With r2SCAN meta-GGA, we obtain for Si3N4 (P31c) (α-Si3N4-type structure, in tension along [0001], other stresses relaxed) a ΔV/V_0 at 15% tensile strain of 7.8 %, a ΔV/V_0 at 17.5% tensile strain of 9.0 %, a ΔV/V_0 at 20% tensile strain of 10.0 %, a ΔV/V_0 at 22.5% tensile strain of 11.0 %, a ΔV/V_0 at 25% tensile strain of 12.1 % and a ΔV/V_0 at 27.5% tensile strain of 12.9 %.
Calculations on O2Zr (Pca21) (polar orthorhombic, axes b < c < a, shear on the (110) plane along [001], other stress components relaxed) with r2SCAN meta-GGA (remark: past the peak, where the crystal may have given way) yield a relative volume change at 8.3% shear strain of 1.1 %.
Calculations on W (Pm-3n) (A15 structure, (001)[110] shear, all other stress components relaxed) with r2SCAN meta-GGA (remark: past the first instability in r2SCAN) yield a relative volume change at 28% shear strain of 1.9 %.
Calculations on VSi2 (P6222) (C40 structure, in shear on (0001) along [01-10], other stresses relaxed) with r2SCAN meta-GGA yield a relative volume change at 1.4% shear strain of 0.0 %, a relative volume change at 3.5% shear strain of 0.0 %, a relative volume change at 7% shear strain of 0.1 %, a relative volume change at 10.5% shear strain of 0.1 %, a relative volume change at 14% shear strain of 0.3 % and a relative volume change at 17.5% shear strain of 0.6 %.